With HSE06, we obtain for a (110) surface slab of HfPd2In (about 10 Å thick, with aluminum in place of the outermost indium) a work function of 4.27 eV.
Calculations on a neutral missing Sn atom (v_Sn) in tetragonal CaLa2CSn (P4/mmm) (30-atom cell, chemical potentials of the pure elements) with PET-OMAD-S (machine-learned potential) yield a formation energy of 3.01 eV.
With r²SCAN, we obtain for neutral interstitial Cu (Cu_i) in orthorhombic ordered CdS0.5Te0.5 (Pmn21) (32-atom simulation cell) a largest shift of a host atom of 0.132 Å.
With PBEsol, we obtain for the (010) surface of LiLa2NbO6 (P21/c) (5.8 Å film) an ionization energy of 5.21 eV.
Calculations on Zr3Ti3GeSi2 (P-62m) with PET-OMAD-S (machine-learned potential) yield a lowest optical phonon at the zone centre (negative if imaginary) of 131.4 cm⁻¹.
Calculations on a (001) surface slab of Au5Zn2Ga2 (approximately 10 Å thick, indexed in the ordered unit cell, with Cu on the outermost Au sites) with HSE06 yield a work function of 4.21 eV.
With HSE03, we obtain for a (110) surface slab of IrCoCuAl (about 8 Å thick, with nickel in place of the outermost aluminum) (remark: doubtful) a work function of 4.47 eV.
Calculations on a neutral missing Ge atom (v_Ge) in orthorhombic TlGeI3 (Pnma) (40-atom cell, chemical potentials of the pure elements) with HSE06 (remark: doubtful: it includes the strain energy of another functional's geometry) yield a formation energy of 1.84 eV.
Calculations on a neutral missing Bi atom (v_Bi) in monoclinic Ca2AgBiSe4 (P2/m) (32-atom simulation cell) with r²SCAN yield a mean outward shift of the defect site's first shell of neighbours of 0.112 Å and a largest shift of a host atom of 0.262 Å.
With r²SCAN, we obtain for Cd at the In position (Cd_In) in trigonal InSnVBr6 (P312) (1 in every 6 substituted) a net spin moment of the cell of 13 μB and a largest spin moment on one atom of 2.309 μB.
With PBEsol, we obtain for Ge at the Al position (Ge_Al) in Heusler TiCu2Al (1 in every 8 substituted) a substitution energy of 0.69 eV.
With SOGGA, we obtain for Sb at the Te position (Sb_Te) (site 3 of 3) in monoclinic ordered PbSe0.5Te0.5 (Pm) (1 in every 6 substituted) a substitution energy of 1.07 eV.